According to HSE06, N_O-Cl_O in monoclinic ZrO2 (space group P2_1/c) (charge +3, spin 1/2, on the O site with 3 Zr at a mean 2.09 Å and the O site with 3 Zr at a mean 2.09 Å, about C1 symmetry, nucleus: Zr with 7 O at 2.03 to 2.28 Å, 3.1 Å from the atom with the most spin) (remark: the isotropic part is numerically unsure by about 3 MHz; the isotropic part lacks core polarization) has a zirconium-91 principal hyperfine coupling (smallest in magnitude) of -16.1 MHz, a ⁹¹Zr hyperfine interaction tensor eigenvalue of second-largest magnitude of -16.5 MHz and a largest-magnitude principal value of the ⁹¹Zr hyperfine tensor of -25.3 MHz.

According to HSE06 on r²SCAN geometries, interstitial Pd in amorphous Si3N4 (average of the lowest-energy sites of the cells) (remark: not checked against measurements; a learned potential made the glass; the guest binds to a flaw of the glass in some cells; charge or spin leaves the guest in some cells) has a (0/-) CTL above the VBM of 2.94 eV.

At the DD-RSH-CAM + a hydrogenic model with r²SCAN's band mass level, P_Se in rock salt PbSe (remark: spin-orbit coupling matters here, and is left out; this method missed its lab check) shows a (0/-) CTL above the VBM of 0.00 eV and a (0/-) CTL below the CBM of 0.54 eV.

According to PBEsol on HSE06 geometries, Mg_Ga-Hf_Ga in β-Ga2O3 (space group C2/m) (charge +1, spin 1/2, on the Ga site with 6 O at a mean 2.00 Å and the Ga site with 6 O at a mean 2.00 Å, about C1 symmetry, nucleus: Ga with 4 O at 1.81 to 1.92 Å, 1.92 Å from the atom with the most spin) (remark: the isotropic part lacks core polarization) has an isotropic hyperfine parameter a(⁶⁹Ga) of -56.8 MHz and a dipolar hyperfine coupling T(⁶⁹Ga) (A∥ = A_iso + 2T) of 1.79 MHz.